Computed values

We ran r2SCAN+rVV10 on tetragonal NaBe4AlP4 [I-4m2] and found that its formation energy from the elements is -0.41 eV atom⁻¹.